Compound & Space group & Theory & Remark & Result \\
\hline
BaSr$_3$La$_4$N$_4$Se$_4$ & No. 1 & r2SCAN meta-GGA & - & hole mass (harmonic mean over directions) 1.776 m_e; energy of mixing from BaLaNSe and SrLaNSe in the Pca21 structure 10.38 meV/atom \\
Cu$_3$Al$_2$InSe$_6$ & No. 5 & rVV10 & doubtful: the gap is so narrow that the bands may be inverted & hole mass (harmonic mean over directions) 0.260 m_e \\